Computed values

Within r2SCAN ΔSCF, an In atom (with a share of the trapped electrons; neighbours O at 2.14, 2.19, 2.25 and 2.58 Å; H at 2.10 Å; nearest metal Ga at 2.63 Å; 1.72 Å from the defect) at an O vacancy holding one H (charge -1; as H on metal; the missing O was bonded to 1 In and 2 Ga; nearest metals In at 1.7 Å, Ga at 1.9 Å, Ga at 1.9 Å, Ga at 3.2 Å and Ga at 3.6 Å) in amorphous In-Ga-Zn oxide (In:Ga:Zn = 1:4:1) (remark: not checked against measurements; a learned potential made the glass; metals trap two of the electrons, and in HSE06 such forms are almost never as stable as charge +1; without the cell's charged background, about 0.2 eV higher per unit of positive charge) is found to have an In 3d core-level shift (CLS) from the mean In binding energy in the pristine film of -0.31 eV. An In atom (neighbours O at 2.03, 2.08, 2.14 and 2.51 Å; H at 1.78 Å; nearest metal Zn at 2.94 Å; 1.78 Å from the defect) at an O vacancy holding one H (charge +1; as H on metal; the missing O was bonded to 3 In; nearest metals In at 2.0 Å, In at 2.3 Å, In at 3.4 Å, In at 3.6 Å and In at 3.8 Å) in amorphous InZnO_x (In/Zn = 2/1) was studied in LAK ΔSCF on r2SCAN geometries (remark: not checked against measurements; a learned potential made the glass; without the cell's charged background, about 0.2 eV higher per unit of positive charge), where its In 3d core-level shift (CLS) from the mean In binding energy in the pristine film equals 0.30 eV. S(P)–Be(In) in zinc blende indium phosphide (charge 0, atom: In with 3 P at 2.54 to 2.56 Å and 1 S at 2.64 Å, 2.6 Å from the defect) was studied in r2SCAN ΔSCF (remark: such values missed their lab check, which had only other elements; one k-point can split like atoms by about 0.3 eV), where its In 3d XPS chemical shift relative to the defect-free host equals 0.34 eV, its initial-state In 3d binding-energy shift with respect to the pristine crystal equals 0.29 eV and its core-hole screening component of the indium 3d XPS chemical shift vs. the defect-free crystal equals 0.05 eV. An In atom (neighbours O at 2.17, 2.17, 2.20, 2.23 and 2.34 Å; H at 1.93 Å; nearest metal Ga at 3.05 Å; 1.93 Å from the defect) at an O vacancy holding two H (charge +2; as one H on metal and a hydroxyl; the missing O was bonded to 2 In and 2 Zn; nearest metals In at 2.1 Å, In at 2.1 Å, Zn at 2.2 Å, Zn at 2.5 Å and Ga at 3.4 Å) in amorphous InGaZnO4 (cooled at 3 K/ps) was studied in HSE06 ΔSCF on r2SCAN geometries (remark: not checked against measurements; a learned potential made the glass; without the cell's charged background, about 0.2 eV higher per unit of positive charge), where its In 3d core-level shift (CLS) from the mean In binding energy in the pristine film equals 0.57 eV.